Simulation summary

1. amorphous oxide with a metal composition of In:Ga:Zn = 1:3:6, Zn atom (bonded to 4 O; 2.85 Å from the defect) at interstitial H (charge +1; as a hydroxyl; nearest metals Ga at 2.4 Å, In at 2.6 Å, In at 2.6 Å, Zn at 2.7 Å and Zn at 2.9 Å): DFT (r2SCAN) (remark: not checked against measurements; a learned potential made the glass; without the cell's charged background, about 0.2 eV higher per unit of positive charge; with the core hole its sign may differ) ΔEB(Zn 1s, initial state) with respect to the pristine-film Zn average 0.21 eV, initial-state contribution to the Zn 1s binding energy shift, referenced to the same atom with no defect present 0.12 eV
2. AlAs, Si interstitial, defects of charge +2 at 1×10²⁰ cm⁻³, 300 K, single-mode relaxation time approximation, no scattering by free electrons or holes: HSE06 (partly with r²SCAN force constants) + T-matrix and Boltzmann transport (remark: the same calculation in r2SCAN missed its lab check on dopants that give free carriers; the defect's scattering is probably a little low) frequency up to which the spectral thermal conductivity integrates to 50% of κ_lat 2.1 THz, phonon mean free path at 50% cumulative thermal conductivity 170 nm
3. BN in F-43m, interstitial Ni, neutral: r²SCAN + T-matrix and Boltzmann transport (remark: this method missed its lab check; rough, as it's largely extrapolated to long waves; rough, as a distortion around the defect is nearly unstable) lattice thermal conductivity (LTC) with 1 × 10^21 defects/cm^3 at T = 300 K 35.2 W/(m K)
4. As in place of one Al atom 2.8 Å below the Al-terminated RuAl(100) surface: r²SCAN+rVV10 on rescaled rev-vdW-DF2 geometries (remark: the same calculation in rev-vdW-DF2 missed its lab check on pure metals) substitutional incorporation energy (As source: gaseous AsH₃ minus 3/2 H₂, Al sink: crystalline Al) 0.28 eV, ΔE_seg (this site minus the equivalent site at 5.8 Å depth) 0.34 eV
5. gaseous CoCl2(py), name: dichloro(pyridine)cobalt: ωB97M-V//ωB97X-D3(BJ) (remark: not checked against measurements; an electronic state is unsure) vertical ionisation energy (VIE) 9.31 eV
6. cleavage of the Ru(CO)₂–H bond in gas-phase RuH(CO)₂: r²SCAN-D4//ωB97X-D3(BJ) (remark: not checked against measurements) BDE at 0 K 2.67 eV
7. the reaction CCCCHO* + O* → CCCCO* + OH* on Mo(110): RPBE//rev-vdW-DF2 ΔE‡ from the separately adsorbed reactants 2.12 eV
8. bare (0001) surface of α-Al₂O₃, C atom (bonded to 2 O, and to O of the surface) of intact adsorbed CO2, adsorbate coverage of 0.73 per nm²: r²SCAN on r²SCAN+rVV10 geometries (remark: less sure, as electrons probably drifted into a level that the hole pulls down) atoms-in-molecules (AIM) charge on C with the core vacancy present and its charge counted 0.97 e, core-hole-induced increase in the adsorbate's Bader electron count (overestimates CT) 0.79
9. reaction Ni(iPr-dad)* → Ni* + iPr-dad* on Ni/Si-terminated NiSi(111), iPr-dad: 1,4-diisopropyl-1,4-diazabutadiene: harmonic transition-state theory on r²SCAN+rVV10//rev-vdW-DF2 (remark: the same calculation in rev-vdW-DF2 missed its lab check on barriers; the barrier may be too low, as DFT didn't follow the whole path; the barrier may be far too high, as the path may not begin at the reactant's lowest pose) log10(kf/s⁻¹) at 200 °C 1.2, log10(kf/s⁻¹) at 300 °C 3.3, log10(kf/s⁻¹) at 400 °C 4.7
10. diffusion of the Al vacancy along the coincidence interface of Al3Sc(111) with N-terminated WC-type TaN(0001), matched at 1:4 surface cells, rotated by 0°, TaN strained by -1.6% and -1.6%: RPBE (remark: the same calculation in r2SCAN missed its lab check; an idealized interface) [10-1] migration barrier 0.99 eV, [-12-1] migration barrier 0.99 eV, excess migration barrier over bulk for the easiest direction 0.09 eV, migration barrier in the easiest direction minus the bulk's, plus the segregation energy -0.72 eV
11. gas-phase dissociative electron attachment e⁻ + Ru(chd)(CO)2 → Ru(chd)(CO)⁻ + CO, chd: 1,3-cyclohexadiene: r²SCAN-D4//ωB97X-D3(BJ) (remark: not checked against measurements) 0 K thermochemical limit for the reaction 1.29 eV
12. cubic CoSi₂ in No. 225, Ge substituting for Co: optB86b-vdW on r²SCAN geometries (remark: not checked against measurements) E_sol(Ge), μ_Ge = E_bulk(Ge), μ_Co = E_bulk(Co) 2.42 eV
13. H-terminated Si(100)-(2×1) with one H per dimer atom, reaction Si-H* + Si2Cl6 → Si-Si(SiCl3)Cl2* + HCl (ligand exchange on a hydrogen-ended surface; SiCl3 = trichlorosilyl), 1.18 nm² simulation cell: transition-state theory on RPBE//r²SCAN+rVV10 (remark: not checked against measurements) log10 r (r in s⁻¹ per free site), from the gas phase at 1 Torr and 100 °C -36.1, log10 r (r in s⁻¹ per free site), from the gas phase at 1 Torr and 200 °C -28.3, log10 r (r in s⁻¹ per free site), from the gas phase at 1 Torr and 300 °C -23.2, log10 r (r in s⁻¹ per free site), from the gas phase at 1 Torr and 400 °C -19.6
14. amorphous oxide with a metal composition of In:Ga:Zn = 1:1:2, O atom (bonded to 1 Ga and 3 Zn; 3.52 Å from the defect) at an O vacancy (charge +2; the missing O was bonded to 1 In, 1 Ga and 2 Zn; nearest metals Zn at 1.8 Å, In at 2.3 Å, Zn at 2.5 Å, Zn at 3.0 Å and Ga at 3.1 Å): HSE06 on r²SCAN geometries (remark: such values missed their lab check; a learned potential made the glass; includes a lasting rearrangement of the glass) ¹⁷O C_Q -2.77 MHz
15. c-[C(CH₂)CHCHCHCH]* + O* → c-[C(CH)CHCHCHCH]* + OH* on Rh(211): harmonic transition-state theory on optB88-vdW//rev-vdW-DF2 (remark: the same calculation in rev-vdW-DF2 missed its lab check on barriers) base-10 logarithm of the per-site forward rate constant in s⁻¹ at 200 °C and unit coverages 0.7, base-10 logarithm of the per-site forward rate constant in s⁻¹ at 300 °C and unit coverages 2.9, base-10 logarithm of the per-site forward rate constant in s⁻¹ at 400 °C and unit coverages 4.3, log₁₀(k_−1/s⁻¹), reverse step, per site with θ = 1 for each reacting adsorbate, T = 300 °C 5.2
16. dissociative ionization of gas-phase NiF(OH) by electron impact to give Ni(OH)⁺ + F + 2e⁻: ωB97M-V//ωB97X-D3(BJ) (remark: not checked against measurements) 0 K thermochemical limit for the reaction 13.44 eV
17. gas-phase dissociative electron attachment e⁻ + ScCl3(SMe2) → ScCl2(SMe2)⁻ + Cl: ωB97M-V//ωB97X-D3(BJ) (remark: not checked against measurements; a ground state's spin is unsure) 0 K thermochemical limit for the reaction 4.81 eV
18. amorphous InGaZnO₄ with a low mass density of 4.75 g cm⁻³, In atom (bonded to 5 O; 3.33 Å from the defect) at interstitial H (charge -1; as a hydroxyl; nearest metals Ga at 2.5 Å, Zn at 2.5 Å, Ga at 2.9 Å, Zn at 2.9 Å and Zn at 3.2 Å): LAK on r²SCAN geometries (remark: such values missed their lab check, which had only other elements; a learned potential made the glass; metals trap two of the electrons, and in HSE06 such forms are almost never as stable as charge +1; includes a lasting rearrangement of the glass) ¹¹⁵In NMR quadrupolar coupling parameter C_Q 361 MHz
19. amorphous In-Zn oxide (In:Zn = 2:1), O atom (bonded to 3 In and 1 Zn; 2.41 Å from the defect) at interstitial H (charge +1; as a hydroxyl; nearest metals In at 2.6 Å, In at 2.6 Å, Zn at 2.7 Å, Zn at 2.8 Å and Zn at 3.0 Å): DFT (r2SCAN) (remark: not checked against measurements; a learned potential made the glass; includes a lasting rearrangement of the glass; without the cell's charged background, about 0.2 eV higher per unit of positive charge; with the core hole its sign may differ) ΔEB(O 1s, initial state) with respect to the pristine-film O average 0.39 eV, initial-state contribution to the O 1s binding energy shift, referenced to the same atom with no defect present 0.29 eV
20. wurtzite AlN alloyed with Ca and V at 4.17% and 2.08% of the cation sites, respectively, fully relaxed, single Al₄₅Ca₂VN₄₈ SQS: DFT-LDA (remark: the same calculation in r2SCAN+rVV10 missed its lab check) thickness coupling coefficient kt² 8.6 %
21. zb-Al₀.₆₇Sc₀.₃₃N with 4.17% of the cation sites and 4.17% of the N sites left vacant for charge compensation, fully relaxed, single Al₃₀Sc₁₆N₄₆ SQS: HSE06 on r²SCAN+rVV10 geometries (remark: not checked against measurements) energy above the wurtzite phase 135.4 meV per formula unit
22. TaSi2 in P6222, Cu on Si's site: DFT (r2SCAN) (remark: not checked against measurements) E_sol(Cu), μ_Cu = E_bulk(Cu), μ_Si = E_bulk(Si) 0.76 eV
23. product complex that precedes separation into W(OSiH₂OSiH₂OH)F₅ and HF in the vapor-phase WF₆ + HOSiH₂OSiH₂OH reaction, singlet; second reactant: a molecular model of a pair of neighbouring silanols; surface modeled: silica: ωB97M-V//ωB97X-D3(BJ) (remark: not checked against measurements) relative enthalpy at 298 K (vs. separated reactants) -51.4 kJ/mol
24. bare copper(110), inhibitor layer of aniline (bound by aniline → C6H6N* + ½ H2), 1.08 nm² periodic slab model: optB88-vdW//r²SCAN+rVV10 (remark: r2SCAN+rVV10 missed its lab check on layers' densities and losses) maximum coverage before sites run out or added molecules gain over 0.9 eV less than the first 4.6 molecules per nm²